Calculated properties

Compound  System  Method  Result
zircon (ZrSiO4)  vacancy-H pair (V_Zr–H_i), charge -1, C1 symmetry  HSE06 at r2SCAN's lattice  H-O bond distance at the defect site 0.974 Å; d(H···O) from the defect H to the closest acceptor it faces 2.081 Å; O–O bond length at the defect 1.447 Å
cubic yttrium oxide  Ge-H pair (Ge_Y–H_i), charge 0, C1 symmetry  r2SCAN meta-GGA  H-O bond distance at the defect site 1.003 Å; net μ_spin 0 Bohr magnetons